Computed values

Task: estimate the r2SCAN+U result for iron(II) fluoride in Fddd.
Answer: energy of formation -2.46 eV per atom
As measured, FeF2 (P42/mnm) has a formation enthalpy of -702.9 kJ/mol, or -2.4284 eV/atom (298 K).

Task: estimate the r2SCAN+U result for Sr2TiMoO6 in I4/m.
Answer: energy of formation -3.04 eV per atom

Task: estimate the r2SCAN+rVV10 result for ordered Ga2Se0.5S2.5 in P1.
Answer: volume 21.9 Å³ per atom

Q: What does G0W0 from r2SCAN give for Li2Mg2GeO5 in P21 (start: r²SCAN)?
A: The least direct gap by G0W0 from r2SCAN is 6.80 eV and the excess of the least direct gap over the band gap by G0W0 from r2SCAN is 0.00 eV.

Q: What does HSE06 give for LiLuSe2 in R-3m?
A: The computed least direct gap is 3.87 eV, the density is 6.35 g/cm³ and the energy above competing phases is -54 meV/atom.

Q: What does r²SCAN give for HgFe2S4 in P-42m?
A: The density is 4.67 g/cm³, the energy above competing phases is 51 meV/atom and the cohesive energy is 3.49 eV/atom.

Task: estimate the r2SCAN+U result for CrOF in P21/c.
Answer: energy of formation -2.62 eV per atom

Q: What does r2SCAN+U+rVV10 give for InTi2Cl6 in C2/m (remark: the magnetic order is undecided)?
A: The largest atomic moment is 1.19 μB, the magnetisation is 0.00 T and the lead of parallel spins over the best other order is 0.0 meV per magnetic atom.